Computed values

compound; symmetry; case; theory; remark; density of states within about 0.2 eV of the Fermi level [states/eV per atom]
AuTe4Y5; I4/m; (001) slab, 6.1 Å film; rMS-RPBEl; doubtful; 0.619
Ga8Al3; C2/m; (100) surface, 8.5 Å film; HSE06 hybrid DFT; doubtful: the cells may differ in a second way, such as a distortion that only some of them made, so their differences needn't come from the stated change; 0.278